First-principles data

O vacancy near the amorphous HfO2/amorphous Al2O3 interface, distance to interface 1 = 0.9 Å, in a-HfO2, nearest neighbors 1 × Al, 2 × Hf by r2SCAN (remark: one site in one model; shallow levels aren't counted; the defect moves or rebonds away from this site; a lower structure may be missing) → equilibrium charge state for EF = E_VBM of a-HfO2 2 e, stable charge state at the CBM of amorphous HfO2 0.00 e